Simulation summary

At the HSE06+BSE level, the beryllium lithium vanadium oxide BeLiVO4 (space group #82) (+1.5% biaxial strain in the (100) plane) shows a binding energy of the lowest direct exciton of 2.179 eV, an energy of the lowest bright exciton of 3.514 eV and a refractive index at 589 nm with excitons of 1.954.
At the HSE06+BSE level, RbAgH2Br4 (space group #23) shows a binding energy of the lowest direct exciton of 0.748 eV, an energy of the lowest bright exciton of 3.711 eV and a refractive index at 589 nm with excitons of 1.998.
According to HSE06+BSE, the lithium mercury bismuth fluoride LiHgBiF6 (space group #143) (+1% uniaxial strain along [0001], other dimensions held) has a binding energy of the lowest direct exciton of 1.215 eV, an energy of the lowest bright exciton of 4.426 eV and a refractive index at 589 nm with excitons of 1.927.
As measured, unstrained CaCO3 (R-3c) has a refractive index of 1.6 (powder, chalk). According to G0W0+BSE, calcite CaCO3 (space group R-3c) (+2.25% biaxial strain in the (10-10) plane) has a binding energy of the lowest direct exciton of 3.095 eV, an energy of the lowest bright exciton of 7.137 eV and a refractive index at 589 nm with excitons of 1.641.
According to HSE06+BSE, the rubidium cadmium fluoride Rb2CdF4 (space group #139) (-0.8% biaxial strain in the (001) plane) has a binding energy of the lowest direct exciton of 1.488 eV, an energy of the lowest bright exciton of 5.541 eV and a refractive index at 589 nm with excitons of 1.558.
At the HSE06+BSE level, NaBHfO4 (space group #82) shows a binding energy of the lowest direct exciton of 0.936 eV and a refractive index at 589 nm with excitons of 1.743.
At the HSE06+BSE level, H3SBr (space group #160) shows a binding energy of the lowest direct exciton of 0.770 eV, an energy of the lowest bright exciton of 5.001 eV and a refractive index at 589 nm with excitons of 2.163.
At the G0W0+BSE level, double perovskite strontium aluminum tantalate shows a binding energy of the lowest direct exciton of 0.954 eV and a refractive index at 589 nm with excitons of 2.027.
According to HSE06+BSE, the titanium tin oxide TiSn3O8 (space group #21) has a binding energy of the lowest direct exciton of 0.931 eV, an energy of the lowest bright exciton of 3.772 eV and a refractive index at 589 nm with excitons of 2.105.
At the HSE06+BSE level, MgTeO4 (space group #82) (on the lattice of MgSeO4) shows a binding energy of the lowest direct exciton of 2.694 eV and an energy of the lowest bright exciton of 3.304 eV.
At the HSE06+BSE level, Mg2PN3 (space group Cmc21) (+2% biaxial strain in the (100) plane) shows a binding energy of the lowest direct exciton of 0.585 eV, an energy of the lowest bright exciton of 5.166 eV and a refractive index at 589 nm with excitons of 2.135.
According to G0W0+BSE, Tl2CdZnF6 (space group Fm-3m) (on the lattice of Cs2CdZnF6) has a binding energy of the lowest direct exciton of 0.980 eV and a refractive index at 589 nm with excitons of 1.865.